DFT results

formula; symmetry; system; functional; remark; result
orthorhombic TiSi2 (titanium disilicide); Fddd, #70; Nb impurity, chemical-potential range limited by precipitation of the pure elements or by vacancies forming spontaneously, without other compounds as competing phases; r²SCAN; "not checked against measurements; a lower, disordered structure isn't counted; this route is in doubt"; "equilibrium E_a for interstitial diffusion from the ground-state site, Ti-rich 4.26 eV; equilibrium E_a for interstitial diffusion from the ground-state site, Si-rich 5.84 eV"
a Si dangling bond (backed by one Ge, one O and one Si) near the interface of HfO2/SiO2 on Si0.5Ge0.5(001) strained to Si; -; 0.7 Å into the Si0.5Ge0.5 from interface 1, the upper (001) face of Si0.5Ge0.5 against SiO2, total charge 0, reaction: Si• + H2O → Si-OH + H; HISS; "one path at one site in one model; the released atom ends up bonded, not free; not checked against measurements"; apparent reaction barrier measured from the isolated neutral dangling bond and gaseous H2O 0.66 eV
Si (silicon); -; interstitial Li diffusion, path: the lowest for long-range travel, charge +1; HSE; -; migration energy barrier 0.64 eV
In2O3 (amorphous); -; "O atom (bonded to 3 In; 3.48 Å from the defect) at interstitial H (charge +1; as a hydroxyl; nearest metals In at 2.6 Å, In at 2.6 Å, In at 2.8 Å, In at 2.8 Å and In at 3.5 Å)"; r²SCAN; "such values missed their lab check; a learned potential made the glass"; "¹⁷O C_Q 4.91 MHz; EFG asymmetry parameter η 0.76"